First-principles data

Formula; Symmetry; Case; Theory; Remark; Result
BaAuAs; P-6m2; -; HSE12; -; density of states within about 0.4 eV of the Fermi level 0.054 states/eV per atom
Sn2S3; C2/m; -; HSE06; -; density of states within about 0.4 eV of the Fermi level 0.255 states/eV per atom
SrHfPt2; Cmmm; -; r2SCAN+rVV10; -; density of states within about 0.4 eV of the Fermi level 0.519 states/eV per atom
BaIrCoB2; I-4m2; -; vdW-DF-cx; -; density of states within about 0.4 eV of the Fermi level 0.383 states/eV per atom
Ti8CO; Fm-3m; -; WC; -; density of states within about 0.4 eV of the Fermi level 1.066 states/eV per atom
cubic ZrO; -; -; PBEsol; -; "density of states within about 0.4 eV of the Fermi level 0.464 states/eV per atom; highest zone-centre vibration of the computed cell 411.1 cm⁻¹"
ordered PtSe1.2Te0.8; P3m1; at 1.5 GPa; rVV10; -; density of states within about 0.4 eV of the Fermi level 0.359 states/eV per atom
Au6Bi3Te2Se; Cm; -; mBEEF; -; density of states within about 0.4 eV of the Fermi level 0.409 states/eV per atom
SnPt2S2Te3Se; Cm; -; LDA; -; density of states within about 0.4 eV of the Fermi level 0.240 states/eV per atom
BaSr3Cu4Sb4; C2/m; -; r2SCAN; -; density of states within about 0.4 eV of the Fermi level 0.162 states/eV per atom
PdTeSe4; P2/m; -; PBEsol; -; "density of states within about 0.4 eV of the Fermi level 0.378 states/eV per atom; shear modulus (Hill average) 21.35 GPa; Young's modulus (Hill average) 56.04 GPa; highest zone-centre vibration of the computed cell 223.7 cm⁻¹; Poisson's ratio (Hill average) 0.312; longitudinal speed of sound in a polycrystal 3.392 km/s"
SrCu2O3; Pmmn; -1.5% uniaxial strain along [001]; HSE06; -; "density of states within about 0.4 eV of the Fermi level 0.232 states/eV per atom; energy relative to the unstrained cell 1.026 meV/atom; uniaxial stress, positive in tension -1.601 GPa"
Cd2SSe; I41/amd; -; optB88-vdW; -; density of states within about 0.4 eV of the Fermi level 0.329 states/eV per atom
Y2Ni8SnGe; Immm; -; HSE06; -; "density of states within about 0.4 eV of the Fermi level 0.465 states/eV per atom; highest zone-centre vibration of the computed cell 316.5 cm⁻¹"
NbPd2Al; P4/mmm; -; OFR2; -; density of states within about 0.4 eV of the Fermi level 0.596 states/eV per atom
PbGeSi4; P3m1; -; MGGAC; -; density of states within about 0.4 eV of the Fermi level 0.089 states/eV per atom
IrCo; Fddd; -; LDA; -; "density of states within about 0.4 eV of the Fermi level 1.416 states/eV per atom; spin polarisation near the Fermi level -12.37 %; largest spin moment on one atom 0.788 μB"
SnIn4Te7; P-3m1; on the lattice of SnSb4Te7; r2SCAN+rVV10; -; density of states within about 0.4 eV of the Fermi level 0.295 states/eV per atom
PtPdSe4; P-1; -; optPBE-vdW; -; density of states within about 0.4 eV of the Fermi level 0.362 states/eV per atom
La2YCl3; C2/m; -; r2SCAN+D3(BJ); -; "density of states within about 0.4 eV of the Fermi level 0.655 states/eV per atom; shear modulus (Hill average) 11.83 GPa; Young's modulus (Hill average) 30.05 GPa; highest zone-centre vibration of the computed cell 261.0 cm⁻¹; Poisson's ratio (Hill average) 0.270"
VW3; I4/mmm; -; r2SCAN+rVV10; -; density of states within about 0.4 eV of the Fermi level 0.423 states/eV per atom
NiPtSb2; P-3m1; -; r2SCAN+rVV10; -; density of states within about 0.4 eV of the Fermi level 0.490 states/eV per atom
SrCaY4Ag4Au2; Imm2; -; HISS; -; "density of states within about 0.4 eV of the Fermi level 0.546 states/eV per atom; energy of mixing from CaY2Ag2Au and SrY2Ag2Au in the I4mm structure 3.511 meV/atom"
CaPdBr5; C2/c; -; r2SCAN+SOC; -; density of states within about 0.4 eV of the Fermi level 0.129 states/eV per atom
PtSe2; C2/m; -; optB88-vdW; -; density of states within about 0.4 eV of the Fermi level 0.260 states/eV per atom
Pd6AgAu3In2; Cm; -; MS-PBEl; -; density of states within about 0.4 eV of the Fermi level 0.305 states/eV per atom
Ta2MoCN2; Ama2; -; r2SCAN-L; -; density of states within about 0.4 eV of the Fermi level 0.218 states/eV per atom
Mn3Fe; Pm-3m; -; PBEsol; -; density of states within about 0.4 eV of the Fermi level 1.472 states/eV per atom
La4Ni3PtZn2; Cm; -; PBEsol; -; "density of states within about 0.4 eV of the Fermi level 0.780 states/eV per atom; shear modulus (Hill average) 23.84 GPa; Young's modulus (Hill average) 65.45 GPa; highest zone-centre vibration of the computed cell 194.2 cm⁻¹; energy of mixing from La2Ni2Zn and La2Pt2Zn in the Immm structure -0.339 meV/atom; Poisson's ratio (Hill average) 0.373"
rock-salt ZnS; Fm-3m; -; LDA; doubtful; density of states within about 0.4 eV of the Fermi level 0.262 states/eV per atom
TiTe2; Pbcn; -; HSE12+SOC; -; density of states within about 0.4 eV of the Fermi level 0.381 states/eV per atom
ordered Hf0.5Ti0.5Se2; Pmn2_1; on the lattice of HfTiS4; r2SCAN; -; density of states within about 0.4 eV of the Fermi level 0.254 states/eV per atom